First-principles data

Compound	Symmetry	System	Method	Remark	Transition level above valence band (+5/+3) [eV]	Transition level below conduction band (+5/+3) [eV]
monoclinic HfO2	P21/c	P on O's site, on the 4e site with 3 Hf + 1 O neighbours at a mean 2.19 Å	DD-RSH-CAM	an unsure finite-size correction; this method missed its lab check	3.23	3.56